Simulation summary

| crystal | case | functional | remark | result |
|---|---|---|---|---|
| AlHF2(ads) → AlHF(ads) + F(ads) on RhAl(110) with mixed Al/Rh termination | - | harmonic transition-state theory on RPBE//rev-vdW-DF2 | a bond is so stretched that an adsorbate may be little more than its pieces | log10(k_rev/s⁻¹) at 300 °C, per site at unit coverages 8.7 |
| surface reaction AlBr3_ads → AlBr2_ads + Br_ads on single-crystal Mo(110) | - | harmonic transition-state theory on rev-vdW-DF2 | this method missed its lab check on barriers; the barrier may be too low, as DFT didn't follow the whole path; no saddle, as the path falls straight to the products; a reactant or product has no intact minimum | log10(k_rev/s⁻¹) at 300 °C, per site at unit coverages 8.3 |
| SiI3(ads) → SiI2(ads) + I(ads) on NiSi(111) with mixed Ni/Si termination | - | harmonic transition-state theory on rev-vdW-DF2 | this method missed its lab check on barriers; the surface itself rearranges; a bond is so stretched that an adsorbate may be little more than its pieces | log10(k_rev/s⁻¹) at 300 °C, per site at unit coverages 5.4 |
| SiH3F* → SiH2F* + H* on the Si-terminated (10-11) surface of hexagonal MoSi2 | - | harmonic transition-state theory on RPBE//rev-vdW-DF2 | the surface itself rearranges; a pose with a barely broken bond is lower; the saddle is mainly another motion than the bond's breaking | log10(k_rev/s⁻¹) at 300 °C, per site at unit coverages 6.4 |
| the reaction Cu(C2H5)* → Cu* + C2H5* on Al-terminated θ-CuAl2(001) | - | harmonic transition-state theory on rev-vdW-DF2 | this method missed its lab check on barriers; the surface itself rearranges | log10(k_rev/s⁻¹) at 300 °C, per site at unit coverages 8.1 |
| formation of SiH* and H* from SiH2* on the Co/Si-terminated CoSi(100) slab at an initial coverage of 12.8 Si* per nm² | surface cell area 1.17 nm² | harmonic transition-state theory on rev-vdW-DF2 | this method missed its lab check on clean surfaces' barriers; the surface itself rearranges; the layer rearranges into a higher form than its reference, and a lower one may exist | log10(k_rev/s⁻¹) at 300 °C, per site at unit coverages 8.6 |
| reaction Ru(dmbd)(CO)2* → Ru(dmbd)(CO)* + CO* on Ru(10-15) | dmbd: 2,3-dimethylbutadiene | harmonic transition-state theory on RPBE//rev-vdW-DF2 | the barrier may be far too high, as the path may not begin at the reactant's lowest pose; the path may not begin at the reactant's pose | log10(k_rev/s⁻¹) at 300 °C, per site at unit coverages 9.4 |
| splitting of chemisorbed Ta(C2H5)I4 into adsorbed Ta(C2H4)I4 and a hydrogen adatom on Al-terminated Al3Ta(110) | - | harmonic transition-state theory on RPBE//rev-vdW-DF2 | a lower minimum than the products' lies just after the saddle | log10(k_rev/s⁻¹) at 300 °C, per site at unit coverages 5.4 |
| *CH3OH + *F → *CH3O + *HF on W(110) | - | harmonic transition-state theory on rev-vdW-DF2 | this method missed its lab check on barriers | log10(k_rev/s⁻¹) at 300 °C, per site at unit coverages 9.9 |
| cyclo[CCHCHCHCH](ad) → CHCHCHCHC(ad) on PtSi(011) (Si-terminated, axes b < a < c) | - | harmonic transition-state theory on rev-vdW-DF2 | this method missed its lab check on barriers; the surface itself rearranges | 300 °C reverse rate constant, log10(k/s⁻¹) 1.7 |
| the reaction Ti(C6H6)2* → Ti(C6H6)* + C6H6* on Si-terminated C54-TiSi2(111) | - | harmonic transition-state theory on RPBE//rev-vdW-DF2 | the saddle is mainly another motion than the bond's breaking | log10(k_rev/s⁻¹) at 300 °C, per site at unit coverages -7.7; log10 of the reactive sticking coefficient at 300 °C -12.4 |
| surface reaction AlH(CH3)2F* + TiF3* → Al(CH3)2F* + TiHF3* on the Al-terminated γ-TiAl(110) surface | - | harmonic transition-state theory on optB88-vdW//rev-vdW-DF2 | the same calculation in rev-vdW-DF2 missed its lab check on barriers | log10(k_rev/s⁻¹) at 300 °C, per site at unit coverages 9.9 |
| splitting of chemisorbed SiBrI into adsorbed SiBr and an iodine adatom on Si-terminated TaSi2(10-12) | - | harmonic transition-state theory on optB88-vdW//rev-vdW-DF2 | the same calculation in rev-vdW-DF2 missed its lab check on barriers; the surface itself rearranges | log10(k_rev/s⁻¹) at 300 °C, per site at unit coverages 4.8 |
| decomposition Si3H8* → SiH3SiHSiH3* + H* over MnP-structured RhSi (011), Si termination, axes b < a < c | - | harmonic transition-state theory on rev-vdW-DF2 | this method missed its lab check on barriers; an adsorbate has partly split; it probably has a faster way to split | log10(k_rev/s⁻¹) at 300 °C, per site at unit coverages -2.0 |
| Al(CH3)2Cl + TiI4 → Al(CH3)2ClI + TiI3 reaction with all species adsorbed on Al-terminated Al3Ti(110) | - | harmonic transition-state theory on rev-vdW-DF2 | this method missed its lab check on barriers; close to its periodic image, so may depend on the cell's size; only an estimate, as no saddle converged | log10(k_rev/s⁻¹) at 300 °C, per site at unit coverages 9.1 |
| BH3(ads) → BH2(ads) + H(ads) on Rh(111) at a Cl precoverage of 7.0 nm⁻² | surface cell area 1.01 nm² | harmonic transition-state theory on optB88-vdW//rev-vdW-DF2 | the same calculation in rev-vdW-DF2 missed its lab check on clean surfaces' barriers | log10(k_rev/s⁻¹) at 300 °C, per site at unit coverages 10.4 |
| the reaction SiI3N(C(CH3)(NCH3))(CH3)* → SiI2N(C(CH3)(NCH3))(CH3)* + I* on Ni-terminated δ-Ni2Si(100) (axes b < a < c) | - | harmonic transition-state theory on r2SCAN+rVV10//rev-vdW-DF2 | the same calculation in rev-vdW-DF2 missed its lab check on barriers | log10(k_rev/s⁻¹) at 300 °C, per site at unit coverages -9.5; log10 of the reactive sticking coefficient at 300 °C 0.0 |
| the reaction SiHI3* → SiI3* + H* on Si-terminated IrSi(011) (axes b < a < c) | - | harmonic transition-state theory on r2SCAN+rVV10//rev-vdW-DF2 | the same calculation in rev-vdW-DF2 missed its lab check on barriers; the path may rise further; it probably has a faster way to split; only an estimate, as no saddle converged; a reactant or product has no intact minimum; further bonds break past the saddle | log10(k_rev/s⁻¹) at 300 °C, per site at unit coverages -3.4 |
| the reaction MoI4* + SiCl3* → MoI3* + SiCl3I* on Si-terminated Mo3Si(110) | - | harmonic transition-state theory on RPBE//rev-vdW-DF2 | an adsorbed state has a lower form, perhaps behind a barrier; a lower minimum than the products' lies just after the saddle | log10(k_rev/s⁻¹) at 300 °C, per site at unit coverages 6.4 |
| splitting of chemisorbed CH3O into adsorbed HCHO and a hydrogen adatom on Si-terminated NbSi2(10-12) | - | harmonic transition-state theory on r2SCAN+rVV10//rev-vdW-DF2 | the same calculation in rev-vdW-DF2 missed its lab check on barriers; the surface itself rearranges | log10(k_rev/s⁻¹) at 300 °C, per site at unit coverages 2.5 |
| the reaction cyclo[C(CH3)CH2CH2CH2CH]* → cyclo[C(CH3)CH2CH2CHCH]* + H* on Al/Sc-terminated Al3Sc(111) | - | harmonic transition-state theory on RPBE//rev-vdW-DF2 | - | log10(k_rev/s⁻¹) at 300 °C, per site at unit coverages 5.0; log10 of the reactive sticking coefficient at 300 °C -15.1 |
| the reaction AlHCl2* → AlHCl* + Cl* on Co(0001) | - | harmonic transition-state theory on RPBE//rev-vdW-DF2 | the path may not begin at the reactant's pose | log10(k_rev/s⁻¹) at 300 °C, per site at unit coverages 11.3; log10 of the reactive sticking coefficient at 300 °C -0.1 |
| transformation of surface-bound Ti(NH)F3 into surface-bound Ti(HF)NF2 on the nitrogen/titanium-terminated (100) face of TiN | - | harmonic transition-state theory on rev-vdW-DF2 | this method missed its lab check on barriers; a bond is so stretched that an adsorbate may be little more than its pieces | 300 °C reverse rate constant, log10(k/s⁻¹) 11.9 |
| CH3C(CH2)CH3(ads) → CH3C(CH2)CH2(ads) + H(ads) on NiAl(110) with mixed Al/Ni termination | - | harmonic transition-state theory on RPBE//rev-vdW-DF2 | - | log10(k_rev/s⁻¹) at 300 °C, per site at unit coverages 8.5; log10 of the reactive sticking coefficient at 300 °C -14.6 |
| reaction COH* → OH* + C* on Sc/Si-terminated ScSi(010) (axes c < a < b) | - | harmonic transition-state theory on rev-vdW-DF2 | this method missed its lab check on barriers; no saddle, as the path falls straight to the products | log10(k_rev/s⁻¹) at 300 °C, per site at unit coverages -2.0 |
| CH3O(ads) → CH3(ads) + O(ads) on Ti5Si3(0001) with mixed Si/Ti termination | - | harmonic transition-state theory on rev-vdW-DF2 | this method missed its lab check on barriers; the program warned about an electronic state; an adsorbed atom has sunk below the surface | log10(k_rev/s⁻¹) at 300 °C, per site at unit coverages -18.2 |